| Compound | Functional | Remark | ΔE‡ from the separately adsorbed reactants [eV] |
|---|---|---|---|
| surface step AlCl3* + NiCl2* → AlCl4* + NiCl* on the Al/Ni-terminated (110) face of NiAl | optB88-vdW//rev-vdW-DF2 | the same calculation in rev-vdW-DF2 missed its lab check; only an estimate, as no saddle converged; further bonds break past the saddle; the top lies below the separated reactants or products | 0.36 |
| WBr5 + Zn → WBr4 + ZnBr reaction with all species adsorbed on W(110) | r²SCAN+rVV10//rev-vdW-DF2 | the same calculation in rev-vdW-DF2 missed its lab check; only an estimate, as no saddle converged | 0.33 |
| reaction Co(Cp)* + H* → Co* + CpH* on Al/Co-terminated CoAl(110) | optB88-vdW//rev-vdW-DF2 | the same calculation in rev-vdW-DF2 missed its lab check; the saddle is only one stage's, and another may be higher; the barrier may be too low, as DFT didn't follow the whole path; DFT didn't follow the whole path | 2.00 |
| reaction Mo(CH2CHCH2)Cp(CO)2* + H* → Mo(CH2CHCH2)(CO)2* + CpH* on Mo(321) | RPBE//rev-vdW-DF2 | the barrier may be far too high, as the path may not begin at the reactant's lowest pose; only an estimate, as no saddle converged | 2.12 |